Relaxed structures from a DFT study of MoP (P-6m2); WC-type structure, in shear on (10-10) along [-12-10]

They can include metastable forms, forms that only their symmetry keeps from distorting, and reference structures, such as a clean host or a free molecule. Many lattices were held, and may come from another functional.

The crystal (MoP), relaxed in r2SCAN with its shear strain held at 1.4% and its other strains free:
{"group": "Pm", "cell": {"a": 3.216, "b": 3.181, "c": 3.235, "beta": 119.39}, "sites": [["Mo", "1a", 0, 0, 0.001], ["P", "1b", 0.3334, 0.5, 0.6656]]}

The crystal (MoP), relaxed in r2SCAN with its shear strain held at 3.5% and its other strains free:
{"group": "Pm", "cell": {"a": 3.19, "b": 3.18, "c": 3.234, "beta": 118.44}, "sites": [["Mo", "1a", 0.9997, 0, 0.0025], ["P", "1b", 0.3336, 0.5, 0.6642]]}

The crystal (MoP), relaxed in r2SCAN with its shear strain held at 7% and its other strains free:
{"group": "Pm", "cell": {"a": 3.151, "b": 3.177, "c": 3.23, "beta": 116.76}, "sites": [["Mo", "1a", 0.001, 0, 0.9952], ["P", "1b", 0.6656, 0.5, 0.3381]]}

The crystal (MoP), relaxed in r2SCAN with its shear strain held at 10.5% and its other strains free:
{"group": "Pm", "cell": {"a": 3.12, "b": 3.172, "c": 3.223, "beta": 114.98}, "sites": [["Mo", "1a", 0.0024, 0, 0.993], ["P", "1b", 0.6643, 0.5, 0.3403]]}

The crystal (MoP), relaxed in r2SCAN with its shear strain held at 14% and its other strains free:
{"group": "Pm", "cell": {"a": 3.095, "b": 3.164, "c": 3.215, "beta": 113.12}, "sites": [["Mo", "1a", 0.0041, 0, 0.9908], ["P", "1b", 0.6625, 0.5, 0.3426]]}

The crystal (MoP), relaxed in r2SCAN with its shear strain held at 17.5% and its other strains free:
{"group": "Pm", "cell": {"a": 3.076, "b": 3.153, "c": 3.207, "beta": 111.21}, "sites": [["Mo", "1a", 0.0063, 0, 0.9884], ["P", "1b", 0.6604, 0.5, 0.3449]]}

The crystal (MoP), relaxed in r2SCAN with its shear strain held at 24.5% and its other strains free:
{"group": "Pm", "cell": {"a": 3.063, "b": 3.113, "c": 3.185, "beta": 107.2}, "sites": [["Mo", "1a", 0.0129, 0, 0.9829], ["P", "1b", 0.6538, 0.5, 0.3504]]}

The crystal (MoP), relaxed in r2SCAN with its shear strain held at 22.75% and its other strains free:
{"group": "Pm", "cell": {"a": 3.063, "b": 3.127, "c": 3.191, "beta": 108.23}, "sites": [["Mo", "1a", 0.0108, 0, 0.9845], ["P", "1b", 0.6558, 0.5, 0.3488]]}

The crystal (MoP), relaxed in r2SCAN with its shear strain held at 21% and its other strains free:
{"group": "Pm", "cell": {"a": 3.065, "b": 3.137, "c": 3.196, "beta": 109.24}, "sites": [["Mo", "1a", 0.0092, 0, 0.9859], ["P", "1b", 0.6575, 0.5, 0.3475]]}

The crystal (MoP), relaxed in PBEsol with its shear strain held at 1.4% and its other strains free:
{"group": "Pm", "cell": {"a": 3.188, "b": 3.175, "c": 3.207, "beta": 119.39}, "sites": [["Mo", "1a", 0, 0, 0.0011], ["P", "1b", 0.3334, 0.5, 0.6655]]}

The crystal (MoP), relaxed in PBEsol with its shear strain held at 3.5% and its other strains free:
{"group": "Pm", "cell": {"a": 3.162, "b": 3.173, "c": 3.206, "beta": 118.44}, "sites": [["Mo", "1a", 0.0003, 0, 0.9972], ["P", "1b", 0.6664, 0.5, 0.3361]]}

The crystal (MoP), relaxed in PBEsol with its shear strain held at 7% and its other strains free:
{"group": "Pm", "cell": {"a": 3.125, "b": 3.169, "c": 3.202, "beta": 116.75}, "sites": [["Mo", "1a", 0.0012, 0, 0.9947], ["P", "1b", 0.6655, 0.5, 0.3387]]}

The crystal (MoP), relaxed in PBEsol with its shear strain held at 10.5% and its other strains free:
{"group": "Pm", "cell": {"a": 3.095, "b": 3.163, "c": 3.195, "beta": 114.96}, "sites": [["Mo", "1a", 0.0028, 0, 0.9922], ["P", "1b", 0.6639, 0.5, 0.3411]]}

The crystal (MoP), relaxed in PBEsol with its shear strain held at 14% and its other strains free:
{"group": "Pm", "cell": {"a": 3.071, "b": 3.153, "c": 3.186, "beta": 113.09}, "sites": [["Mo", "1a", 0.0048, 0, 0.9897], ["P", "1b", 0.6618, 0.5, 0.3436]]}

The crystal (MoP), relaxed in PBEsol with its shear strain held at 17.5% and its other strains free:
{"group": "Pm", "cell": {"a": 3.055, "b": 3.139, "c": 3.177, "beta": 111.15}, "sites": [["Mo", "1a", 0.0075, 0, 0.9871], ["P", "1b", 0.6592, 0.5, 0.3462]]}

The crystal (MoP), relaxed in PBEsol with its shear strain held at 21% and its other strains free:
{"group": "Pm", "cell": {"a": 3.048, "b": 3.118, "c": 3.167, "beta": 109.16}, "sites": [["Mo", "1a", 0.0108, 0, 0.9843], ["P", "1b", 0.6558, 0.5, 0.349]]}

The crystal (MoP), relaxed in PBEsol with its shear strain held at 24.5% and its other strains free:
{"group": "Pm", "cell": {"a": 3.05, "b": 3.089, "c": 3.154, "beta": 107.1}, "sites": [["Mo", "1a", 0.0153, 0, 0.9809], ["P", "1b", 0.6514, 0.5, 0.3524]]}

The crystal (MoP), relaxed in PBEsol with its shear strain held at 22.75% and its other strains free:
{"group": "Pm", "cell": {"a": 3.048, "b": 3.104, "c": 3.161, "beta": 108.14}, "sites": [["Mo", "1a", 0.0129, 0, 0.9827], ["P", "1b", 0.6538, 0.5, 0.3506]]}

The crystal (MoP), relaxed in PBEsol with its shear strain held at 19.55% and its other strains free:
{"group": "Pm", "cell": {"a": 3.05, "b": 3.128, "c": 3.171, "beta": 109.99}, "sites": [["Mo", "1a", 0.0094, 0, 0.9855], ["P", "1b", 0.6573, 0.5, 0.3478]]}

The crystal (MoP), relaxed in RPBE with its shear strain held at 1.4% and its other strains free:
{"group": "Pm", "cell": {"a": 3.237, "b": 3.206, "c": 3.256, "beta": 119.39}, "sites": [["Mo", "1a", 0, 0, 0.0011], ["P", "1b", 0.3334, 0.5, 0.6656]]}

The crystal (MoP), relaxed in RPBE with its shear strain held at 3.5% and its other strains free:
{"group": "Pm", "cell": {"a": 3.211, "b": 3.204, "c": 3.255, "beta": 118.43}, "sites": [["Mo", "1a", 0.9997, 0, 0.0026], ["P", "1b", 0.3337, 0.5, 0.6641]]}

The crystal (MoP), relaxed in RPBE with its shear strain held at 7% and its other strains free:
{"group": "Pm", "cell": {"a": 3.172, "b": 3.201, "c": 3.251, "beta": 116.76}, "sites": [["Mo", "1a", 0.0011, 0, 0.995], ["P", "1b", 0.6655, 0.5, 0.3383]]}

The crystal (MoP), relaxed in RPBE with its shear strain held at 10.5% and its other strains free:
{"group": "Pm", "cell": {"a": 3.141, "b": 3.195, "c": 3.244, "beta": 114.97}, "sites": [["Mo", "1a", 0.0026, 0, 0.9927], ["P", "1b", 0.6641, 0.5, 0.3407]]}

The crystal (MoP), relaxed in RPBE with its shear strain held at 14% and its other strains free:
{"group": "Pm", "cell": {"a": 3.118, "b": 3.186, "c": 3.235, "beta": 113.09}, "sites": [["Mo", "1a", 0.0046, 0, 0.9904], ["P", "1b", 0.6621, 0.5, 0.3429]]}

The crystal (MoP), relaxed in RPBE with its shear strain held at 17.5% and its other strains free:
{"group": "Pm", "cell": {"a": 3.101, "b": 3.173, "c": 3.226, "beta": 111.17}, "sites": [["Mo", "1a", 0.007, 0, 0.988], ["P", "1b", 0.6597, 0.5, 0.3454]]}

The crystal (MoP), relaxed in RPBE with its shear strain held at 24.5% and its other strains free:
{"group": "Pm", "cell": {"a": 3.094, "b": 3.126, "c": 3.204, "beta": 107.13}, "sites": [["Mo", "1a", 0.0142, 0, 0.9821], ["P", "1b", 0.6524, 0.5, 0.3512]]}

The crystal (MoP), relaxed in RPBE with its shear strain held at 22.75% and its other strains free:
{"group": "Pm", "cell": {"a": 3.093, "b": 3.14, "c": 3.211, "beta": 108.16}, "sites": [["Mo", "1a", 0.012, 0, 0.9838], ["P", "1b", 0.6546, 0.5, 0.3495]]}

The crystal (MoP), relaxed in RPBE with its shear strain held at 21% and its other strains free:
{"group": "Pm", "cell": {"a": 3.093, "b": 3.153, "c": 3.216, "beta": 109.18}, "sites": [["Mo", "1a", 0.0102, 0, 0.9853], ["P", "1b", 0.6565, 0.5, 0.3481]]}
